Simulation summary

Formula, Symmetry, System, Theory, Result
CuZn₂As₂O₈, P1̄, -, r2SCAN, largest local magnetic moment (spin contribution) 0.696 μ_B
InCuSb, F4̄3m, in the unit cell of AgCuSb, r2SCAN, mean nearest-neighbor separation 2.667 Å; average nearest-neighbor distance at the 4-coordinate In site 2.667 Å